DFT-HSE06 gives a neutral lanthanum vacancy in cubic BaLaAl₂O₆ (Fm-3m, no. 225) (cell size N_atoms = 40) an electronic density of states near the Fermi level (within about 0.4 eV) of 0.653 states/eV per atom. DFT-r2SCAN predicts that S substituting for F in MgTl2MnF6 (Fm-3m) (1 in 18) (remark: doubtful: the moment doesn't fit the electron count, so bands are partly filled on this k-mesh) has a calculated largest Eg near the Fermi energy of 1.877 eV and a calculated ε(lowest unoccupied) − ε(highest occupied) of 0.000 eV.